BLYP predicts that Cu₃SbTe₄ (space group No. 42) has an electronic DOS in a window of about ±0.4 eV centered on the Fermi energy of 0.396 states/eV per atom.
r2SCAN gives the (001) surface of CdSe (space group P42/mnm) (8.6 Å film) a specific surface energy of 0.38 J/m2.